BaCuTiS3 in Cmcm was studied in r2SCAN meta-GGA, where its one-dimensional rms displacement of Ba atoms at 0 K equals 0.040 Å, its one-dimensional rms displacement of Cu atoms at 0 K equals 0.048 Å, its one-dimensional rms displacement of Ti atoms at 0 K equals 0.048 Å and its one-dimensional rms displacement of S atoms at 0 K equals 0.050 Å.